At the r2SCAN+rVV10 with HSE06 band edges level, Se-site Br (BrSe) in Tl3BSe3 in P2_1/m (4f position, fractional coordinates 0.25, 0.58, 0.17) shows a transition level above valence band (+1/0) of 1.23 eV and a transition level below conduction band (+1/0) of 0.01 eV. At the r2SCAN with HSE06 band edges level, an Y interstitial (Y(i)) in zircon-type YVO4 (Δμ at the growth limit of lowest defect ΔH_f) (remark: further charges may be stable) shows a formation energy with Fermi level at valence band top (charge +3) of -5.83 eV and a formation energy with Fermi level at valence band top (charge +2) of -3.08 eV. At the r2SCAN+U level, Sc3MoO6 in R-3 shows a magnetic moment of 0.00 μB per atom. According to HSE, CaAu2GeSe4 in I222 has a calculated layer band gap of 2.98 eV. According to r²SCAN, a random alloy of Co2Mn0.5Nb0.5Ga in Fm-3m has a volume of 12.2 Å³ per atom. At the r2SCAN+rVV10 with HSE06 band edges level, a H interstitial (H(i)) in zinc-blende GaSb shows a transition level above valence band (+1/-1) of 0.37 eV and a transition level below conduction band (+1/-1) of 0.51 eV. At the HSE level, Zn on Cu's site in AgCu2PS4 in I-42m shows a transition level above valence band (+1/-1) of 1.96 eV and a transition level below conduction band (+1/-1) of 0.57 eV. At the r²SCAN level, B on Be's site next to B on Be's site in wurtzite BeO in P63mc (remark: the host may rearrange around B_Be–B_Be(-4); B_Be–B_Be(-4) may not be converged; B_Be–B_Be(-6) has rearranged away from the named sites; some electrons of B_Be–B_Be(-6) may be the host's own; B_Be–B_Be(-6) may not be converged) shows a transition level above valence band (-4/-6) of 8.27 eV.